amorphous Al2O3 with 7.2 F per nm², reaction Al* + 3 F* + 2 SiI4(g) → Al vacancy + AlFI2(g) + 2 SiFI3(g) at a top Al atom (originally bonded to 2 O and 2 F), 1.11 nm² cell by ωB97M-V//r2SCAN+rVV10 (remark: r2SCAN+rVV10 missed its lab check on which materials etch; one patch of a glass that a learned potential made; the surface is metastable, as it has a lower form) -> overall reaction energy per atom removed 2.66 eV
N vacancy with added 2 F near the interface of Al2O3 on GaN(0001), 1.5 Å from the Al$_{2}$O$_{3}$/Ga-face GaN(0001) interface (interface 1), on the GaN side by HSE06 hybrid DFT (remark: one site in one model; the defect moves or rebonds away from this site; includes a wider rearrangement of the stack; not checked against measurements) -> binding energy (positive if bound) relative to 2 separate atoms of interstitial F 5.1 Å into the GaN (Fermi level at the VBM of GaN) 4.71 eV, binding energy (positive if bound) relative to 2 separate atoms of interstitial F 5.1 Å into the GaN (Fermi level at mid-gap of GaN) 7.69 eV, binding energy (positive if bound) relative to 2 separate atoms of interstitial F 5.1 Å into the GaN (Fermi level at the CBM of GaN) 4.48 eV